Simulation summary

| Crystal | Symmetry | System | Functional | Remark | Result |
|---|---|---|---|---|---|
| V<sub>7</sub>Rh | #139 | - | hybrid DFT (HSE06) | - | electronic density of states near the Fermi level (within about 0.2 eV) 0.651 states/eV per atom |
| Ti4InSbN2 | P-6m2 | (11-20) surface, 4.7 Å film | DFT (PBEsol) | - | electronic density of states near the Fermi level (within about 0.2 eV) 0.603 states/eV per atom |
| Hf<sub>4</sub>RuZn<sub>3</sub> | #123 | (110) surface plane, slab thickness = 9.2 Å | DFT (PBEsol) | - | electronic density of states near the Fermi level (within about 0.2 eV) 0.752 states/eV per atom |
| HfAu4Ga | Cmmm | (100) surface, 9.8 Å film | DFT (r2SCAN) | - | electronic density of states near the Fermi level (within about 0.2 eV) 0.415 states/eV per atom |
| RuCo2Ni2Al5 | Cm | (11-20) surface, 8.1 Å film | DFT (r2SCAN) | - | electronic density of states near the Fermi level (within about 0.2 eV) 0.375 states/eV per atom; electron spin polarization in an energy window around E<sub>F</sub> -9.03 %; largest on-site spin moment 1.384 μ_B |
| Ta<sub>3</sub>NbC<sub>2</sub>N<sub>2</sub> | #187 | (11-20) surface plane, slab thickness = 4.5 Å | HSE03 | - | electronic density of states near the Fermi level (within about 0.2 eV) 0.605 states/eV per atom |
| Ba<sub>3</sub>Al<sub>2</sub>Sn<sub>2</sub> | #71 | (100) surface plane, slab thickness = 11.4 Å | DFT (r2SCAN) | - | electronic density of states near the Fermi level (within about 0.2 eV) 0.857 states/eV per atom |
| MoIr2 | Pnma | (100) surface, 4.8 Å film | GAM | - | electronic density of states near the Fermi level (within about 0.2 eV) 1.166 states/eV per atom |
| HfPd<sub>4</sub>In<sub>3</sub> | #139 | (100) surface plane, slab thickness = 4.6 Å | DFT (PBEsol) | doubtful | electronic density of states near the Fermi level (within about 0.2 eV) 0.444 states/eV per atom |
| PtCu<sub>4</sub>Ga | #164 | - | optB88-vdW | - | electronic density of states near the Fermi level (within about 0.2 eV) 0.320 states/eV per atom |
| TaNb<sub>2</sub>Ru<sub>5</sub> | #55 | (100) surface plane, slab thickness = 5.4 Å | DFT-LDA | - | electronic density of states near the Fermi level (within about 0.2 eV) 1.159 states/eV per atom |
| ZrPd<sub>2</sub>In | - | (110)-oriented slab, approx. thickness 9 Å, Mg instead of the outermost In | DFT (r2SCAN) | - | electronic density of states near the Fermi level (within about 0.2 eV) 0.615 states/eV per atom |